Q: What does AM05 give for Au3Ag (space group Fmmm)?
A: The density of electronic states g(E) within roughly 0.4 eV on either side of the Fermi level is 0.289 states/eV per atom.

Q: What does BEEF-vdW give for cubic Pb$_{7}$SnS$_{8}$ (space group Fm$\bar{3}$m)?
A: The cell volume per atom is 27.5 Å^3/atom.

Task: estimate the LDA result for tetragonal Mg$_{3}$ZnZr$_{4}$Bi$_{4}$ (space group I4mm) (remark: doubtful: it includes the strain energy of another functional's geometry).
Answer: ΔE$_{mix}$ vs. P4/nmm MgZrBi and P4/nmm ZnZrBi 10.15 meV per atom

Q: What does r²SCAN give for monoclinic Cu$_{2}$In$_{2}$S$_{3}$Te (space group C2) (shear strain of +1.2% between the [100] and [010] directions)?
A: The avg. NN distance r$_{NN}$ is 2.394 angstrom, the shortest Cu nearest-neighbour distance is 2.309 angstrom and the maximum first-shell bond length around copper is 2.596 angstrom.

Task: estimate the MACE-MPA-0 (machine-learned potential) result for tetragonal MgHfGa$_{2}$ (space group P4/mmm).
Answer: single-crystal elastic constant C44 61.51 GPa, Poisson's ratio ν$_{H}$ in the Hill approximation 0.245, longitudinal sound velocity v$_{l}$ (polycrystalline) 4.508 km s⁻¹, transverse acoustic velocity v$_{T}$ in polycrystalline form 2.618 km s⁻¹ and Debye characteristic temperature from elastic data 330.9 K

Task: estimate the r²SCAN result for rhombohedral magnesium germanium nitride (space group R$\bar{3}$m) (biaxial ε$_{∥}$ = +1.5%, (10$\bar{1}$0) plane).
Answer: E$_{strained}$ − E$_{unstrained}$ 5.764 meV per atom and mean biaxial stress (tension positive) 6.729 GPa

Q: What does HSE06 give for monoclinic fergusonite lutetium niobate?
A: The computed energy gap is 5.23 eV.

Task: estimate the PBEsol result for tetragonal Cd$_{2}$PtAg (space group P4/mmm).
Answer: density of electronic states g(E) within roughly 0.2 eV on either side of the Fermi level 0.280 states/eV per atom, G$_{VRH}$ 37.82 GPa, Young's modulus (Voigt–Reuss–Hill average) 102.8 GPa, single-crystal elastic constant C11 181.2 GPa, single-crystal elastic constant C12 77.94 GPa and single-crystal elastic constant C13 108.2 GPa

Q: What does PBEsol give for monoclinic K$_{4}$Au$_{4}$Se$_{3}$S (space group Pm)?
A: The cell volume per atom is 32.3 Å^3/atom.

Task: estimate the r²SCAN+rVV10 result for defect chalcopyrite cobalt thiogallate.
Answer: computed energy gap 1.43 eV

Task: estimate the AM05 result for MgO2 (space group Pa-3) (-3% biaxial strain in the (001) plane, other dimensions held).
Answer: E$_{strained}$ − E$_{unstrained}$ 18.69 meV per atom and mean biaxial stress (tension positive) -11.11 GPa

Q: What does PET-OMat-S (machine-learned potential) give for HfZrInAl (space group P4mm) (remark: without LO-TO splitting)?
A: The maximum zone-center phonon frequency (no LO-TO splitting) is 299 cm-1.

Q: What does PBEsol+D3(BJ) give for Cd2HgZnSe2S2 (space group Pmm2)?
A: The effective mass of electrons is 0.07 mₑ.

Task: estimate the HSE06 result for Sr3Al2As3P (space group C2).
Answer: shortest As nearest-neighbour distance 2.466 angstrom and maximum first-shell bond length around arsenic 2.530 angstrom

Task: estimate the optB88-vdW result for orthorhombic KH$_{2}$I (space group Pmmn) (remark: without LO-TO splitting).
Answer: maximum zone-center phonon frequency (no LO-TO splitting) 4291 cm-1

Task: estimate the optPBE-vdW result for monoclinic LiPS (space group P2$_{1}$/m).
Answer: computed energy gap 0.00 eV